ordered AlP0.25As0.25Sb0.5 [R3m] / DFT (PBEsol) / C13: 34.59 GPa / C33: 126.4 GPa / C44: 29.33 GPa / VRH Poisson's ratio: 0.273 / Vickers hardness (empirical model): 5.121 GPa / speed of sound (longitudinal, polycrystalline): 5.373 km s⁻¹
HfZrCN [P4/mmm] / DFT (PBEsol) / C13: 105.1 GPa / C33: 590.1 GPa / C44: 173.0 GPa / VRH Poisson's ratio: 0.203 / speed of sound (longitudinal, polycrystalline): 7.161 km s⁻¹ / transverse acoustic velocity v_T in polycrystalline form: 4.370 km s⁻¹
PbH2CdO2Cl2 [P3m1] / WC / C13: 42.35 GPa / C33: 66.36 GPa / C44: 14.67 GPa / VRH Poisson's ratio: 0.380 / speed of sound (longitudinal, polycrystalline): 3.589 km s⁻¹ / transverse acoustic velocity v_T in polycrystalline form: 1.577 km s⁻¹
RbScTe2 [P-3m1] / DFT (PBEsol) / C13: 18.90 GPa / C33: 66.63 GPa / C44: 19.46 GPa / VRH Poisson's ratio: 0.258 / speed of sound (longitudinal, polycrystalline): 3.451 km s⁻¹ / transverse acoustic velocity v_T in polycrystalline form: 1.970 km s⁻¹